1. InGaS₂, freestanding sheet, both in-plane lattice constants changed by -1%: PBE (remark: doubtful) ionization energy 6.3 eV
2. CrTaS4 (P-6m2), +4.5% biaxial strain in the (0001) plane, other dimensions held: rev-vdW-DF2 ⟨dNN⟩ 2.429 Å, shortest Cr nearest-neighbour distance 2.377 Å, distance from Cr to its farthest first-shell neighbor 2.377 Å